Simulation summary

Formula & Symmetry & Case & Functional & Remark & Result \\
\hline
Al1 Ti8 & No. 139 & (001) face, d_slab = 5.9 Å & DFT (PBEsol) & - & density of states within about 0.2 eV of the Fermi level 1.411 states/eV per atom \\
Co5 Fe1 & - & thin film exposing the (010) face, approx. thickness 10 Å, Pt instead of the outermost Co & vdW-DF2 & - & density of states within about 0.2 eV of the Fermi level 1.016 states/eV per atom; spin polarisation near the Fermi level -54.20 %; largest spin moment on one atom 2.796 μB \\
Mo2 Nb1 Pt1 & No. 40 & (110) face, d_slab = 8.2 Å & HSE06 hybrid DFT & - & density of states within about 0.2 eV of the Fermi level 0.655 states/eV per atom \\
Sc4HfAl2 & R-3m & (10-11) surface, 12.3 Å film & DFT (PBEsol) & - & density of states within about 0.2 eV of the Fermi level 1.219 states/eV per atom \\
SrNiSi3 & I4mm & (100) surface, 12.4 Å film & DFT-LDA & doubtful & density of states within about 0.2 eV of the Fermi level 0.352 states/eV per atom \\
Hf1 In3 Pd4 & No. 139 & - & HSE06 hybrid DFT & - & density of states within about 0.2 eV of the Fermi level 0.205 states/eV per atom \\
Ba1 Cu1 Ir1 & No. 12 & (100) face, d_slab = 5.3 Å & r²SCAN+SOC & - & density of states within about 0.2 eV of the Fermi level 0.335 states/eV per atom \\
C1 Nb1 Ti1 & No. 160 & - & r2SCAN meta-GGA & - & density of states within about 0.2 eV of the Fermi level 0.701 states/eV per atom; mean Fermi velocity 3.477 10⁵ m/s \\
Hg1 S2 Sn1 & No. 2 & (110) face, d_slab = 9.2 Å & DFT (PBEsol) & - & density of states within about 0.2 eV of the Fermi level 0.190 states/eV per atom \\
Cu1 Ni1 Rh1 Zn1 & No. 216 & - & DFT (PBEsol) & - & density of states within about 0.2 eV of the Fermi level 1.383 states/eV per atom; mean Fermi velocity 2.070 10⁵ m/s; shear modulus (Hill average) 45.54 GPa; Young's modulus (Hill average) 126.8 GPa; elastic constant C11 205.5 GPa; elastic constant C12 191.0 GPa \\
Pd3 Rh1 Sc4 & No. 123 & (110) face, d_slab = 11.3 Å & HSE06 hybrid DFT & doubtful & density of states within about 0.2 eV of the Fermi level 0.492 states/eV per atom \\
Ba1 Ni3 P2 & No. 12 & (100) face, d_slab = 6.6 Å & HSE06 hybrid DFT & - & density of states within about 0.2 eV of the Fermi level 0.457 states/eV per atom \\
In2 Pd4 Ti3 & No. 164 & (10-10) face, d_slab = 7.7 Å & HSE06 hybrid DFT & - & density of states within about 0.2 eV of the Fermi level 0.485 states/eV per atom; spin polarisation near the Fermi level -2.45 %; largest spin moment on one atom 1.007 μB \\
NiCu5 & P-3m1 & (11-20) surface, 5.0 Å film & r2SCAN meta-GGA & - & density of states within about 0.2 eV of the Fermi level 0.455 states/eV per atom; spin polarisation near the Fermi level -21.96 %; largest spin moment on one atom 0.727 μB \\
C4 Nb1 Si1 Ti2 & No. 156 & - & WC & - & density of states within about 0.2 eV of the Fermi level 0.459 states/eV per atom \\
Nb1 Pt2 & - & thin film exposing the (110) face, film thickness ~10 Å & GAM & - & density of states within about 0.2 eV of the Fermi level 0.714 states/eV per atom \\
Cu1 Pd2 & No. 139 & (110) face, d_slab = 9.6 Å & HISS & - & density of states within about 0.2 eV of the Fermi level 0.409 states/eV per atom \\
Cu4 Sc1 Zr3 & No. 123 & (110) face, d_slab = 6.8 Å & r²SCAN+SOC & - & density of states within about 0.2 eV of the Fermi level 1.085 states/eV per atom \\
C49 TiSi2 & - & (110) face, d_slab = 10.2 Å & DFT (PBEsol) & - & density of states within about 0.2 eV of the Fermi level 0.477 states/eV per atom \\
Au1 Pd2 Sn4 & No. 166 & - & r²SCAN+rVV10 & - & density of states within about 0.2 eV of the Fermi level 0.328 states/eV per atom \\
NbO2 & P-1 & (010) surface, 8.6 Å film & DFT (PBEsol) & - & density of states within about 0.2 eV of the Fermi level 0.262 states/eV per atom \\
Ir1 Ti1 V2 & No. 216 & - & r2SCAN meta-GGA & - & density of states within about 0.2 eV of the Fermi level 0.749 states/eV per atom; mean Fermi velocity 3.683 10⁵ m/s \\
Co1 Sn1 Tc1 Ti1 & No. 216 & (110) face, d_slab = 4.3 Å & r2SCAN meta-GGA & doubtful & density of states within about 0.2 eV of the Fermi level 0.697 states/eV per atom; spin polarisation near the Fermi level -37.44 %; largest spin moment on one atom 1.405 μB \\
Mg2 Pd8 Pt3 & No. 2 & (010) face, d_slab = 5.9 Å & r2SCAN meta-GGA & - & density of states within about 0.2 eV of the Fermi level 1.209 states/eV per atom \\